First-principles data

At the PBEsol level, Ga4Cl7 (R-3m) (under 2 GPa) shows a mean atomic volume of 23.3 Å³ per atom.
According to PBE, PtCoAl4 (I422) has a mean atomic volume of 15.3 Å³ per atom.
According to PBE, ordered Hf1.5Zr1.5Al3C5 (P3m1) has a mean atomic volume of 12.2 Å³ per atom.
At the PBEsol level, Cu3Cd (Pmmm) shows a mean atomic volume of 13.4 Å³ per atom.
At the r2SCAN level, ordered PbHf0.5Ti0.5O3 (I4mm) shows a mean atomic volume of 13.3 Å³ per atom.
According to PET-OMat-S (machine-learned potential), HfVSi2 (Pmmm) has a mean atomic volume of 15.4 Å³ per atom.
At the PBE level, Ge2Si3C3Sn2 (R3m) shows a mean atomic volume of 17.2 Å³ per atom.
At the PBE+D3(BJ) level, SbVAs2F2 (P-6m2) shows a mean atomic volume of 16.6 Å³ per atom.
At the PET-OMat-S (machine-learned potential) level, Mg6S3SeTe2 (P3m1) shows a mean atomic volume of 27.2 Å³ per atom.
At the PET-MAD-S 1.6 (machine-learned potential) level, Mg3Cd4SeTe6 (Cm) shows a mean atomic volume of 33.5 Å³ per atom.
At the PBE+D3(BJ) level, LuAuH2F2 (R3m) shows a mean atomic volume of 14.6 Å³ per atom.
According to MACE-MPA-0 (machine-learned potential), KScNb2O6 (P4/mmm) (under 15 GPa) has a mean atomic volume of 12.1 Å³ per atom.
According to PBE, CoNi2TeO6 (R3) ((0001) in-plane biaxial strain of -1.5%) has a mean atomic volume of 10.6 Å³ per atom.
According to PET-MAD-S 1.6 (machine-learned potential), HfMo5CN5 (P3m1) has a mean atomic volume of 10.4 Å³ per atom.
At the PBE level, Hf2Zr3O10 (R-3m) (at 5 GPa) shows a mean atomic volume of 10.8 Å³ per atom.
According to PBEsol, Al6P4SbAs (Cm) has a mean atomic volume of 22.1 Å³ per atom.